tetragonal Ir$_8$Ti(110) slab (space group I4/mmm), 23.0 Å film by PET-OMat-S (machine-learned potential) → surface formation energy 2.6 J/m^2
MnNi5 (space group P-62m), (10-10) surface, 14.8 Å film by HSE06 (remark: doubtful: it includes the strain energy of another functional's geometry) → surface formation energy 1.5 J/m^2
CoPt4Cu5 (space group P-1), (001) surface, 11.3 Å film by r2SCAN+rVV10 → surface formation energy 2.3 J/m^2
tetragonal InAg$_2$Y$_3$(101) slab (space group P4/mmm), 13.7 Å film by HSE06 (remark: doubtful: it includes the strain energy of another functional's geometry) → surface formation energy 1.2 J/m^2
rhombohedral AlGa$_4$N$_2$As$_3$(11-20) slab (space group R3m), 3.7 Å film by HISS (remark: doubtful: it includes the strain energy of another functional's geometry) → surface formation energy 0.1 J/m^2
tetragonal Bi$_2$Sc$_2$La$_2$P(100) slab (space group I4/mmm), 4.8 Å film by HSE06 (remark: doubtful: it includes the strain energy of another functional's geometry) → surface formation energy 0.8 J/m^2
monoclinic ordered Hg$_{0.6}$Zn$_{0.4}$Te(100) slab (space group C2), 15.0 Å film by r2SCAN → surface formation energy 0.4 J/m^2
monoclinic GaInAu$_3$Sb(100) slab (space group P2$_1$/m), 7.7 Å film by r2SCAN+D3(BJ) (remark: doubtful: it includes the strain energy of another functional's geometry) → surface formation energy 0.9 J/m^2